Simulation summary

- 2H-SiC (P63mc), temperature: 300: HSE06 hybrid DFT lattice thermal conductivity in its best direction at 300 K by the Boltzmann equation in HSE06 554.06 W/(m K), mean lattice thermal conductivity with one isotope of each element at 300 K by the Boltzmann equation in HSE06 602.13 W/(m K), share of the heat-carrying phonons' scattering that is by four-phonon collisions at 300 K by the Boltzmann equation in HSE06 1.3 %, free path beyond which half of the heat is carried at 300 K by the Boltzmann equation in HSE06 1119.5 nm, lattice thermal conductivity along a at 300 K by the Boltzmann equation in HSE06 554.06 W/(m K), lattice thermal conductivity along b at 300 K by the Boltzmann equation in HSE06 554.06 W/(m K) [experimental value: SiC (hexagonal α, P63mc): thermal conductivity = 490 W/(m K) (single crystal, in the basal plane, 298 K)]
- SrCaO₄ (C2, monoclinic): HSE06 hybrid DFT lattice thermal conductivity in its best direction at 300 K by the Boltzmann equation in HSE06 5.78 W/(m K)
- CuZn2Te2I (P3m1), temperature: 300: HSE06 hybrid DFT lattice thermal conductivity in its best direction at 300 K by the Boltzmann equation in HSE06 3.58 W/(m K), mean lattice thermal conductivity with one isotope of each element at 300 K by the Boltzmann equation in HSE06 3.31 W/(m K), share of the heat-carrying phonons' scattering that is by four-phonon collisions in HSE06 at 300 K 21 %, free path beyond which half of the heat is carried at 300 K by the Boltzmann equation in HSE06 87.3 nm, lattice thermal conductivity along a at 300 K by the Boltzmann equation in HSE06 3.58 W/(m K), lattice thermal conductivity along b at 300 K by the Boltzmann equation in HSE06 3.58 W/(m K)
- RhAlO₃ (R3m, rhombohedral), temperature: 300: HSE06 hybrid DFT lattice thermal conductivity in its best direction at 300 K by the Boltzmann equation in HSE06 118.01 W/(m K), mean lattice thermal conductivity with one isotope of each element at 300 K by the Boltzmann equation in HSE06 94.58 W/(m K), share of the heat-carrying phonons' scattering that is by four-phonon collisions at 300 K by the Boltzmann equation in HSE06 2.1 %, free path beyond which half of the heat is carried at 300 K by the Boltzmann equation in HSE06 119.4 nm, lattice thermal conductivity along a at 300 K by the Boltzmann equation in HSE06 118.01 W/(m K), lattice thermal conductivity along b at 300 K by the Boltzmann equation in HSE06 118.01 W/(m K)